Computed values

compound  symmetry  method  result
HgBSe  R-3m  r2SCAN+rVV10  ΔHf -0.11 eV per atom
Ba2BiCdO6  Fm-3m  r2SCAN+rVV10  a-axis plasma frequency 2.85 eV; ωp (E ∥ b) 2.85 eV; Drude plasma frequency for E ∥ c 2.85 eV; ωp (maximum over directions) 2.85 eV
trigonal Ti3Al2Si2O13  P312  r2SCAN meta-GGA  hydrostatic piezoelectric coefficient dh 0.0 pC/N; largest shear piezoelectric strain constant 1.2 pC/N; maximum thickness-shear electromechanical coupling coefficient k² 0.0 %
rhombohedral Ga3SiAs3  R3  r2SCAN meta-GGA  theoretical density 4.90 g/cm^3; energy above the convex hull of competing phases 41 meV/atom